Simulation summary

Task: estimate the DFT (PBE) result for HfSiC$_{2}$ (space group P3m1, trigonal).
Answer: m$_{h}$* (harmonic average over directions) 0.884 m_0

Task: estimate the mBJ+SOC result for NaYbS$_{2}$ (space group R$\bar{3}$m, rhombohedral) (fixed NaYbSe$_{2}$ cell) (remark: doubtful).
Answer: m$_{h}$* (harmonic average over directions) 0.812 m_0

Q: What does DFT (r2SCAN) give for RbLaS2 (space group R-3m) (+1.6% uniaxial strain along [0001])?
A: The m$_{h}$* (harmonic average over directions) is 0.750 m_0.

Task: estimate the DFT (PBEsol) result for Al$_{2}$O$_{3}$ (space group R3m, rhombohedral) (-1.2% strain applied along the [0001] axis).
Answer: m$_{h}$* (harmonic average over directions) 0.777 m_0, energy difference ΔE with respect to the unstrained lattice 1.595 meV per atom and axial stress under uniaxial loading (tensile positive) -4.483 GPa